Calculated properties

## Se on Si's site near the interface of pseudomorphic Si0.75Ge0.25 on Si(001), in Si$_{0.75}$Ge$_{0.25}$, 2.1 Å from interface 1, bonded to 4 Si atoms
HSE06 hybrid DFT results
remark: one site in one model; shallow levels aren't counted
stable charge state q at E$_F$ = E$_V$ (Si$_{0.75}$Ge$_{0.25}$): 2 e
charge state with the lowest formation energy for E$_F$ at the CBM of Si$_{0.75}$Ge$_{0.25}$: 0.00 e